Calculated properties

(010) Bi2 Fe1 O6 Sn1 surface (P2_1/c, #14), 9.0 Å film by DFT (PBEsol) → specific surface energy 0.68 J/m²
(100) Al1 Sr6 Zn5 surface (Cmmm, #65), 8.1 Å film by r2SCAN meta-GGA → specific surface energy 0.62 J/m²
(111) Hf6 In2 S1 surface (Fm-3m, #225), 5.3 Å film by r²SCAN+D3(BJ) → specific surface energy 2.17 J/m²
(110) In3 Pt1 Y4 surface (P4/mmm, #123), 12.5 Å film by vdW-DF3-opt2 (remark: doubtful: it includes the strain energy of another functional's geometry) → specific surface energy 1.07 J/m²
(100) Al1 Cu2 Pt1 surface (I-4m2, #119), 7.5 Å film by rev-vdW-DF2 (remark: doubtful: it includes the strain energy of another functional's geometry) → specific surface energy 1.83 J/m²
(010) C2 N1 Te3 Y6 surface (C2/m, #12), 11.3 Å film by r2SCAN meta-GGA → specific surface energy 1.20 J/m²
(100) Ba2 Se4 Ti1 surface (I4/mmm, #139), 9.8 Å film by optB88-vdW (remark: doubtful: it includes the strain energy of another functional's geometry) → specific surface energy 0.51 J/m²
(11-20) Cu3 P2 Y1 surface (P-3m1, #164), 5.9 Å film by r²SCAN+rVV10 → specific surface energy 1.43 J/m²